Simulation summary

| Compound | Symmetry | Case | Functional | Range of the isomer shifts of ¹²¹Sb's sites [mm/s] | Quadrupole coupling of ¹²¹Sb [mm/s] |
|---|---|---|---|---|---|
| YAgSb2 | P4/nmm | element: Sb | r²SCAN | 2.16 | 16.33 |